formula	case	method	remark	result
amorphous SiO2 with 4.1 OH/nm²	MoOCl4 adsorbed on a full inhibitor layer of bis(dimethylamino)dimethylsilane (bound by SiMe2(NMe2)2 + H* → SiC4H12N* + C2H7N; 2.1 per nm²), less one molecule per cell,, 1.45 nm² supercell	transition-state theory on optB88-vdW//r2SCAN+rVV10	not checked against measurements; one patch of a glass that a learned potential made; the adsorbed precursor is ionized, so this holds only at about one per cell; the reference layer relaxed to a lower form; the slab has a lower form; with estimated vibrations	Arrhenius Ea for molecular desorption at 400 °C 0.84 eV; log10[k_des,mol (s⁻¹)] at 250 °C 8.5; log10[k_des,mol (s⁻¹)] at 400 °C 10.3; log10[k_des,mol (s⁻¹)] at 550 °C 11.4
a-Si3N4 with 4.3 NH2/nm² and 4.3 NH/nm²	(1,3-cyclohexadiene)(p-cymene)ruthenium adsorbed on a full inhibitor layer of acetic acid (bound by AcOH + NH2* → C2H3O2* + NH3; 4.3 per nm²), less one molecule per cell,, 1.16 nm² supercell	transition-state theory on optB88-vdW//r2SCAN+rVV10	not checked against measurements; one patch of a glass that a learned potential made; the slab has a lower form; with estimated vibrations	Arrhenius Ea for molecular desorption at 250 °C 1.21 eV; log10[k_des,mol (s⁻¹)] at 150 °C 4.5; log10[k_des,mol (s⁻¹)] at 250 °C 7.2; log10[k_des,mol (s⁻¹)] at 350 °C 9.1